{"formula": "HfO2/SiO2 bilayer on (001)-oriented Si0.75Ge0.25 epitaxially strained to the Si lattice", "case": "Si atom (bonded to 1 S at 2.11 Å, 2 Ge at 2.34 Å and 1 Si at 2.42 Å; bonded to the added S; 0.9 Å into the Si0.75Ge0.25 from the Si0.75Ge0.25/SiO2 interface at the channel's lower face) at a Si dangling bond (backed by two Ge and one Si) with added S (charge -1; 0.2 Å into the Si0.75Ge0.25 from the Si0.75Ge0.25/SiO2 interface at the channel's lower face) in a stack", "xc": "PBEsol ΔSCF on HSE06 geometries", "remark": "atoms' shifts narrowly missed their lab check; one small model of the interface; the alloy is an ordered stand-in; the frozen core made Si's shifts 12% too large in test molecules", "shift in the silicon 2p core-electron binding energy from its mean inside the pristine Si0.75Ge0.25 [eV]": 0.31, "initial-state contribution to the Si 2p core-level shift relative to the mean line position inside defect-free Si0.75Ge0.25 [eV]": 0.17, "final-state contribution to the Si 2p binding-energy shift relative to the mean line inside defect-free Si0.75Ge0.25 [eV]": 0.14}
{"formula": "RuCl2(CO)2* → RuCl2(CO)* + CO* on Al/Ru-terminated RuAl(110)", "xc": "harmonic transition-state theory on RPBE//rev-vdW-DF2", "remark": "an earlier saddle may be higher", "log10 of the forward rate constant in s⁻¹ at 200 °C": 10.5, "log10 of the forward rate constant in s⁻¹ at 300 °C": 10.9, "log10 of the forward rate constant in s⁻¹ at 400 °C": 11.3, "log10 of the reverse rate constant in s⁻¹ at 300 °C, per site at unit coverages": 7.4}
{"formula": "hydroxylated α-Al2O3(0001), with 15.3 bridging OH per nm²", "case": "reaction O-H* + O-Ta(OH)4* → (O)2Ta(OH)3* + H2O (condensation; following O-H* + TaCl5 → O-TaCl4* + HCl and then O-TaCl4* + H2O → O-TaCl3(OH)* + HCl and then O-TaCl3(OH)* + H2O → O-TaCl2(OH)2* + HCl and then O-TaCl2(OH)2* + H2O → O-TaCl(OH)3* + HCl and then O-TaCl(OH)3* + H2O → O-Ta(OH)4* + HCl; the grafted Ta is bonded to one O and two OH of the surface), 1.37 nm² cell", "xc": "r2SCAN+rVV10", "pre-reaction HOMO level of the slab relative to E_vac [eV]": -6.11, "pre-reaction slab LUMO (vs. vacuum) [eV]": -1.14, "outward dipole moment of the cell at the transition state relative to the unreacted surface [e Å]": -0.12}
{"formula": "germanium (100)-(2×1) with a single hydrogen on each dimer atom, after 6.3 H per nm² are replaced by fluorine", "case": "reaction H(surface) + HF(g) → F(surface) + H2(g), surface area of 1.28 nm² per cell", "xc": "(RPA+rSE)@PBEsol//r2SCAN+rVV10", "remark": "r2SCAN+rVV10 missed its lab check on metals", "mean energy change of the reaction on going from zero to this coverage [eV]": -0.48}
{"formula": "gas-phase formation of HfH2Cl2 and AlH2Cl from HfHCl3 and AlH3 via ligand exchange", "xc": "CCSD(T)//ωB97X-D3(BJ)", "remark": "not checked against measurements", "298 K reaction enthalpy [kJ/mol]": 49.9}
{"formula": "reactant complex of the gas-phase ligand exchange AlH(CH3)2 + Si(CH3)3(N(CH3)2) → AlH(N(CH3)2)(CH3) + Si(CH3)4", "case": "singlet state", "xc": "ωB97X-D3(BJ)", "relative entropy at 298 K and 1 bar (vs. separated reactants) [J/(mol K)]": -212.4, "Hirshfeld fragment charge (first reactant) [e]": -0.32}
{"formula": "NH2O⁻-induced Si–C bond scission in Si(OSiH3)(OH)2–CH3 (low-k OSG cluster model) in aqueous solution", "case": "1 M etchant, 3 more waters treated explicitly, associative channel", "xc": "PBE0-D3(BJ)/SMD//B3LYP-D4", "remark": "this method missed its lab check; the change with temperature is unreliable; B3LYP-D4 and ωB97M-V disagree, so the saddle may be misplaced", "log10 of the reaction rate per bond in 1/s from the Eyring equation at 80 °C with 1 M etchant": -10.0}
{"formula": "gas-phase dissociative ionization e⁻ + MnCp(NH2) → MnCp + NH2⁺ + 2 e⁻", "xc": "CCSD(T)//ωB97X-D3(BJ)", "remark": "not checked against measurements", "thermochemical reaction threshold ΔE(0 K) [eV]": 14.43}
{"formula": "rutile (TiO2)", "case": "rhodium atom occupying a titanium lattice site, charge +1, spin 1, about Cs symmetry, nucleus: Ti with 6 O at 1.92 to 2.04 Å, 2.99 Å from the atom with the most spin, mean of 2 alike", "xc": "HSE06", "remark": "not checked against measurements", "⁴⁷Ti quadrupolar coupling constant [MHz]": -21.9, "asymmetry parameter η": 0.30}
{"formula": "Ru", "sg": "P63/mmc", "case": "Mn_Ru-O_i pair, 96-atom host supercell, defects separated by 1.80 Å, no host atom adjacent to both, 3 ruthenium atoms next to the oxygen", "xc": "r²SCAN", "remark": "not checked against measurements; the functionals find different magnetic states", "binding energy (positive for attraction) [eV]": 0.648}
{"formula": "the gas-phase ligand exchange MoO2Br2 + Ga(CH3)3 → MoO2(CH3)Br + Ga(CH3)2Br", "xc": "r2SCAN-D4//ωB97X-D3(BJ)", "remark": "not checked against measurements", "298 K reaction enthalpy [kJ/mol]": -30.4}
{"formula": "aqueous conversion of [WF4(H2O)2] (octahedral, triplet) to [WF4(H2O)2] (octahedral, singlet)", "xc": "PBE0-D3(BJ)/SMD//B3LYP-D4 with no outer waters", "remark": "not checked against measurements", "ΔG° at 25 °C [kJ/mol]": 73.1}
{"formula": "Al(CH3CH(CH2)CH3)2(iPr-amd) adsorbed on Al/Cu-terminated θ-CuAl2(101)", "case": "iPr-amd: N,N'-diisopropylacetamidinate", "xc": "rev-vdW-DF2", "remark": "this method missed its lab check on binding energies", "ΔG_ads (harmonic approximation, 200 °C, 10 Pa) [eV]": 0.49, "ΔG_ads (harmonic approximation, 300 °C, 10 Pa) [eV]": 0.83, "ΔG_ads (harmonic approximation, 400 °C, 10 Pa) [eV]": 1.16}
{"formula": "adsorbed Al(CH3)3Cl on the Al-terminated ZrAl3(110) slab in the D0₂₃ structure", "xc": "r2SCAN+rVV10//rev-vdW-DF2", "remark": "the same calculation in rev-vdW-DF2 missed its lab check", "ΔE_form (ref. Al(s), CH4(g), HCl(g), H2(g)) [eV]": -0.33}
{"formula": "zinc-blende GaAs", "sg": "F-43m", "case": "S on As's site next to a vacancy of Ga, net spin 2 μB at charge 0 and 1 μB at charge -1", "xc": "HISS", "remark": "the spin is unsure; this method missed its lab check", "(0/−) acceptor level above the valence band [eV]": 0.38, "(0/−) acceptor level below the conduction band [eV]": 1.33}
{"formula": "VN", "sg": "P-6m2", "case": "Ti solute, chemical-potential range limited by precipitation of the pure elements or by vacancies forming spontaneously, without other compounds as competing phases", "xc": "PBEsol on r2SCAN geometries", "remark": "the same calculation in r2SCAN missed its lab check", "equilibrium activation energy for diffusion by the V vacancy mechanism, relative to its most stable site (V-rich limit) [eV]": 7.16, "equilibrium activation energy for diffusion by the V vacancy mechanism, relative to its most stable site (N-rich limit) [eV]": 4.40}
{"formula": "Cu(111) (clean)", "case": "band of the antisymmetric Ru-C stretch of CH bonded to two C and Ru (2 modes per cell) at the reacting site after the step RuCp2 → Ru(C5H5)* + C5H5*, in-plane cell area of 0.9 nm²", "xc": "r2SCAN+rVV10", "remark": "the product may have lower forms", "mean bond length ⟨r⟩ of the stretching bonds [Å]": 2.157, "Cartesian force constant of the bonded pair projected onto the bond axis [eV/Å²]": 6.7, "portion of the band attributable to the stated motion [%]": 74}
{"formula": "non-crystalline HfO2 carrying 6.7 fluorine atoms per nm² of surface", "case": "Mo atom (bonded to 6 F, and to O of the surface) of intact adsorbed MoF6, coverage = 0.84/nm2", "xc": "r2SCAN on r2SCAN+rVV10 geometries", "remark": "one small patch, and a learned potential made the glass; the surface is metastable, as it has a lower form; a bond of the surface opens", "ground-state QTAIM charge of Mo [e]": 3.06}
{"formula": "OH-terminated 4H-SiC(0001) (one OH per surface Si atom)", "case": "band of the Si-O stretch of OH bonded to Si (mixed with the bend of OH bonded to Si; motion of the slab's own bonds; 9 modes per cell) at the reacting site after the step O-H* + HfCl4 → O-HfCl3* + HCl, in-plane cell area of 1.0 nm²", "xc": "r2SCAN+rVV10", "remark": "an idealized termination; the product may have lower forms", "minimum harmonic wavenumber among the band's modes [cm⁻¹]": 837, "ω_harm (highest mode of the band) [cm⁻¹]": 936, "ω_harm for an E-field along the surface normal [cm⁻¹]": 900, "harmonic frequency for in-plane polarization [cm⁻¹]": 884}
{"formula": "gas-phase ligand exchange Ta((CH3)3CN)(N(CH3)2)3 + SiH(CH3)3 → TaH((CH3)3CN)(N(CH3)2)2 + Si(CH3)3(N(CH3)2)", "xc": "r2SCAN-D4//ωB97X-D3(BJ)", "remark": "not checked against measurements", "298 K reaction enthalpy [kJ/mol]": 38.9}
{"formula": "*CH3I → *CH3 + *I on NiAl(100) (Al-terminated)", "xc": "rev-vdW-DF2", "remark": "not checked against measurements", "ΔEr (each adsorbed species calculated separately) [eV]": -2.38}
{"formula": "amorphous InGaO_x (In/Ga = 1/2)", "case": "O atom (bonded to 3 Ga; 3.24 Å from the defect) at an O vacancy holding one H (charge -1; as H on metal; the missing O was bonded to 3 Ga; nearest metals Ga at 1.9 Å, Ga at 2.1 Å, Ga at 2.4 Å, Ga at 2.7 Å and Ga at 3.4 Å)", "xc": "r²SCAN", "remark": "such values missed their lab check; a learned potential made the glass; it may ionize in a larger cell; metals trap two of the electrons, and in HSE06 such forms are almost never as stable as charge +1", "¹⁷O quadrupolar coupling constant C_Q [MHz]": 5.16, "electric field gradient asymmetry parameter": 0.56}
{"formula": "elementary step WO2* → WO* + O* on Si-terminated WSi2(112) (tetragonal phase) at an initial O* coverage of 12.1 nm⁻²", "case": "in-plane cell area 1.24 nm²", "xc": "rev-vdW-DF2", "remark": "this method puts whole depositions too far uphill; the surface itself rearranges; the layer rearranges into a higher form than its reference, and a lower one may exist; an adsorbed state may be short-lived; may include a further rebuilding of the surface", "ΔEr (each adsorbed species calculated separately) [eV]": 1.37}
{"formula": "Ge–Ge bond oxidation in GeH(GeH3)2-GeH3 (a germanium cluster model) by H2O2 in aqueous solution", "case": "etchant conc. 1 M, single-step oxidation, 3 added explicit H₂O", "xc": "LC-ωPBE-D3(BJ)/SMD//B3LYP-D4", "remark": "this method missed its lab check", "transition-state Gibbs free energy relative to separated reactants, formation of 2 Ge-O bonds with Ge-Ge and O-O cleavage at 25 °C [kJ/mol]": 200.0}
{"formula": "Q³ α-cristobalite SiO2(101) surface (4.9 SiOH nm⁻²)", "case": "band of the bend of OH bonded to Si (the highest in wavenumber of 3 such; one mode per cell) at the reacting site before the step Mg-O-H* + HfCl4 → Mg-O-HfCl3* + HCl (earlier: MgCp2 binds at O-H and loses Cp as CpH, then H2O replaces the grafted group's Cp with OH, releasing CpH), in-plane cell area of 1.6 nm²", "xc": "PBEsol", "remark": "such values missed their lab check in r2SCAN+rVV10; other bonds also changed, which the equation doesn't show", "ω_harm [cm⁻¹]": 1068}
{"formula": "a-InGaZnO4", "case": "reaction In-O + HCl → In-Cl + H-O of one molecule with one In-O bond, reacting bond 2.09 Å long, chosen for low transition-state and product energies, attacked atom In bonded to 5 O, leaving atom O bonded to 1 Zn and 2 In, angles 93° and 132° to the bond", "xc": "PBE0-D3(BJ) on r2SCAN+rVV10 geometries", "remark": "the same calculation in r2SCAN+rVV10 missed its lab check on reaction energies; a learned potential made the glass; other bonds change too; the search is unsure in glasses with a metal; the molecule falls apart with no barrier; includes a lasting rearrangement of the glass", "reaction energy ΔE referenced to the isolated molecule and the bare glass, negative if favorable [eV]": -0.67}
{"formula": "Ir", "sg": "Fm-3m", "case": "F adatom on the (111) surface, non-reconstructed (332) vicinal, 12.5 Å terraces separated by close-packed type-B steps with triangular microfacets, F at the step in 2-fold coordination with edge Ir, F–F spacing 8.1 Å along the step", "xc": "PBEsol", "height relative to the unrelaxed step edge [Å]": 1.29, "in-plane offset Δx from the unrelaxed step edge in the step-down direction [Å]": 0.78, "minimum F-Ir distance [Å]": 2.13}
{"formula": "gas-phase dissociation MgCp(NEt2) → Mg(NEt2) + Cp", "xc": "B2GP-PLYP-D3(BJ)//ωB97X-D3(BJ)", "remark": "not checked against measurements", "bond dissociation energy at 0 K [eV]": 3.65}
{"formula": "clean MgO(100) slab", "case": "surface Mg atom (bonded to 5 O; 2.2 Å below the adsorbate-free surface's top heavy atom) beside intact adsorbed TaCl5, coverage = 0.71/nm2", "xc": "r2SCAN ΔSCF on r2SCAN+rVV10 geometries", "remark": "its lab check passed, but had no case like this; a bond of the surface opens", "Mg 2p3/2 binding energy shift relative to the substrate peak [eV]": 0.43, "initial-state term of ΔEB(Mg 2p3/2) relative to the substrate line [eV]": 0.48, "final-state (screening) contribution to the Mg 2p3/2 binding energy shift from the substrate line [eV]": -0.05}
{"formula": "reaction Rh(C2H4)2(acac)* → Rh(C2H4)(acac)* + C2H4* on Rh(111) precovered with 7.6 CO per nm²", "case": "1.57 nm² cell, acac: acetylacetonate", "xc": "rev-vdW-DF2", "remark": "this method missed its lab check on clean surfaces' barriers; the barrier may be far too high, as the path may not begin at the reactant's lowest pose; a lower path may have been missed; no saddle was found on the path", "ΔE_max of the proposed path vs. adsorbed reactant [eV]": 0.76}
{"formula": "zinc-blende GaP", "sg": "F-43m", "case": "nitrogen atom occupying a phosphorus lattice site neighboring a hydrogen interstitial defect, charge -1, C2v symmetry, atom: the defect's H, with 2 Ga as neighbours", "xc": "r²SCAN", "remark": "the cell may be too small", "Ga–H–Ga bond angle [°]": 115}
{"formula": "a-Nb2O5", "case": "reaction Nb-O + NH3 → Nb-NH2 + H-O of one molecule with one Nb-O bond, breaking one 3.39 Å bond, chosen for its low saddle-point energy, between an attacked Nb with 5 O ligands and a leaving O linking 2 Nb at 113° and 134° to the bond", "xc": "r2SCAN on r2SCAN+rVV10 geometries", "remark": "barely checked against measurements; a learned potential made the glass; other bonds change too; probably about 0.2 eV too low, to judge by coupled cluster on molecules; the search is unsure in glasses with a metal; the attacked bond doesn't fully break; counted from a lower form of the glass", "barrier height ΔE‡ relative to the infinitely separated molecule and glass [eV]": 0.21}